First-principles data

With r2SCAN, we obtain for Zr4C2Se in R-3m a states at the Fermi level of 0.33 per eV per atom.

Calculations on the Sc-Pd-Cu compound ScPd6Cu5 in Cmmm with r2SCAN yield a states at the Fermi level of 0.24 per eV per atom.

Calculations on Y4Ir7Ge6 in Im-3m with r2SCAN yield a states at the Fermi level of 0.30 per eV per atom.

Calculations on the Ba-Cu-Ga-Sn compound Ba2Cu3GaSn4 in P-4m2 with r2SCAN yield a states at the Fermi level of 0.38 per eV per atom.

Calculations on La5P4S in I4/mmm with r²SCAN+rVV10 yield a states at the Fermi level of 0.21 per eV per atom.

Calculations on the Ca-In compound Ca4In3 in R-3 with r2SCAN yield a states at the Fermi level of 0.48 per eV per atom.

With r2SCAN, we obtain for the titanium iron silicide TiFeSi2 in Immm a states at the Fermi level of 0.43 per eV per atom.

Calculations on the Ag-Zn-In compound AgZn2In in Cm with r2SCAN yield a states at the Fermi level of 0.27 per eV per atom.

With r2SCAN, we obtain for the molybdenum palladium silicide MoPd2Si3 in Pmc21 a states at the Fermi level of 0.27 per eV per atom.

Calculations on the calcium arsenide Ca2As in I4/mmm with r²SCAN+rVV10 yield a states at the Fermi level of 0.20 per eV per atom.

Calculations on the titanium palladium nitride Ti3PdN in I4/mcm with r2SCAN yield a states at the Fermi level of 0.52 per eV per atom.

Calculations on LaIrC in P42/mmc with r2SCAN yield a states at the Fermi level of 0.35 per eV per atom.